HSE06 gives Na<sub>2</sub>ZrGeO<sub>5</sub> (P2<sub>1</sub>/c) a calculated smallest direct band-gap energy E<sub>g</sub>,dir of 5.22 eV and a calculated electronic band gap E<sub>g</sub> with SOC included of 5.22 eV. r²SCAN+rVV10 predicts that the (110) surface plane of ordered Mg<sub>0.5</sub>Hg<sub>0.25</sub>Cd<sub>0.25</sub>Se (I-42m) (atoms: as cut) (remark: from the mean of two faces 0.9 eV apart) has a VBM depth below vacuum (semi-local functional) of 5.38 eV and an E<sub>vac</sub> − E<sub>CBM</sub> (semilocal DFT) of 3.88 eV. r²SCAN predicts that the (100) surface plane of Ca<sub>4</sub>Ta<sub>6</sub>O<sub>19</sub> (I23) has a surface energy σ of 0.98 J/m^2. r²SCAN gives Cu2HgSiSeS3 (Cm) a density ρ of 5.52 g cm⁻³, an energy relative to competing phases of 30 meV atom⁻¹ and a cohesive energy per atom of 3.49 eV/atom.